When a shorted capacitor of polar (Pca21) Hf0.5Zr0.5O2 (111) between Ru(0001) electrodes (6 cation planes thick, ordered alloy, hcp Ru strained to fit the film, abrupt single-domain model, polarization counted from cubic fluorite, with W in place of the metal of the electrode's first plane at its top interface, polarized toward the top interface) is calculated with RPBE on r2SCAN+rVV10 geometries (remark: not checked against measurements; the film became distorted at an interface), the shift in the top-interface electron SBH from the unmodified interface's is -0.70 eV. When the short-circuited Mo(110)/Pca2_1-Hf0.5Zr0.5O2(001)/Mo(110) heterostructure (8 cation planes thick, ordered alloy, bcc Mo strained to the oxide's in-plane lattice, abrupt single-domain model, P relative to fluorite (cubic), top Mo electrode with its interface plane replaced by Ru, P away from the top interface) is calculated with TASK on r2SCAN+rVV10 geometries (remark: not checked against measurements), the shift in the top-interface electron SBH from the unmodified interface's is 0.32 eV.